DFT results

According to r²SCAN+rVV10, an In_{Sn} center (site 2 of 2) in Ca9Sn3O2 (P-3m1, No. 164) (on 1 of 6 sublattice sites) has a net magnetic moment of the simulation cell (spin only) of 1 Bohr magnetons and a largest on-site spin moment of 0.084 Bohr magnetons.
According to HSE06, Ti2TaPt3 (Imma, No. 74) has a density of states within about 0.4 eV of the Fermi energy of 0.602 states/eV per atom.